- aminated monoclinic HfO2(001), with 3.8 bridging NH2 and 3.8 bridging OH per nm², then modified (added HF: 0.9 per nm²), recoil ejection of F from the surface, kick along the outward normal to the F atom, which has 2 F-Hf bonds to the surface and lies 1.60 Å below the highest atom, 1.06 nm² cell at 0 K, one trajectory after a recoil of 10.18 eV: r2SCAN molecular dynamics (remark: the fragment may still share charge with the slab where its flight was stopped) elevation of F relative to its starting height at an elapsed time of 5.38 fs 0.54 angstrom, elevation of F relative to its starting height at an elapsed time of 11.12 fs 1.07 angstrom, elevation of F relative to its starting height at an elapsed time of 16.24 fs 1.52 angstrom, elevation of F relative to its starting height at an elapsed time of 22.74 fs 2.06 angstrom, elevation of F relative to its starting height at an elapsed time of 28.41 fs 2.51 angstrom, elevation of F relative to its starting height at an elapsed time of 35.51 fs 3.04 angstrom
- fluorinated bixbyite In2O3(111) with 3.4 bridging F per nm², recoil ejection of F from the surface, 9.617 eV recoil of the topmost F atom (2 F-In bonds to the surface) at 50° to the outward normal, random open azimuth, 1.78 nm² supercell, 0 K, one trajectory: r2SCAN molecular dynamics elevation of F relative to its starting height at an elapsed time of 8.27 fs 0.52 angstrom, elevation of F relative to its starting height at an elapsed time of 16.97 fs 1.01 angstrom, elevation of F relative to its starting height at an elapsed time of 28.74 fs 1.54 angstrom, elevation of F relative to its starting height at an elapsed time of 41.97 fs 2.02 angstrom, elevation of F relative to its starting height at an elapsed time of 58.73 fs 2.54 angstrom